{"formula": "amorphous Ga-Zn-O with Ga:Zn = 1:1", "case": "hydroxyl's O at interstitial H (charge +1)", "xc": "LAK ΔSCF on r²SCAN geometries", "remark": "a learned potential made the glass; some sites include a lasting rearrangement of the glass", "1-standard-deviation spread of the O 1s XPS chemical shift over 7 sites [eV]": 0.42}